[r²SCAN] tetragonal Ca₂Ga₂SiO₆(OH)₂ (I-42m, #121): principal component of the electric field gradient at the calcium site = -1.73 ×10²¹ V/m², ηQ(Ca) = 0.66, size of the Ca NMR quadrupolar coupling CQ = 1.71 MHz, frequency of the uppermost Ca NQR line = 0.349 MHz, principal component of the electric field gradient at the gallium site = -3.73 ×10²¹ V/m², ηQ(Ga) = 0.70
[r²SCAN] La2Zn3AlGe4 (P-4m2): principal component of the electric field gradient at the lanthanum site = 0.38 ×10²¹ V/m², ηQ(La) = 0.75, size of the La NMR quadrupolar coupling CQ = 1.89 MHz, frequency of the uppermost La NQR line = 0.382 MHz, principal component of the electric field gradient at the aluminum site = -2.06 ×10²¹ V/m², ηQ(Al) = 0.00
[r²SCAN] LaRu2SiP (I4mm): principal component of the electric field gradient at the lanthanum site = -11.5 ×10²¹ V/m², ηQ(La) = 0.00, size of the La NMR quadrupolar coupling CQ = 57.5 MHz, frequency of the uppermost La NQR line = 12.3 MHz, principal component of the electric field gradient at the ruthenium site = 2.65 ×10²¹ V/m², ηQ(Ru) = 0.28
[r²SCAN+rVV10] tetragonal Cs₂RbSr₂Br₇ (I4/mmm, #139): principal component of the electric field gradient at the cesium site = -4.00 ×10²¹ V/m², ηQ(Cs) = 0.00, size of the Cs NMR quadrupolar coupling CQ = 0.332 MHz, frequency of the uppermost Cs NQR line = 0.071 MHz, principal component of the electric field gradient at the rubidium site = 0.56 ×10²¹ V/m², ηQ(Rb) = 0.00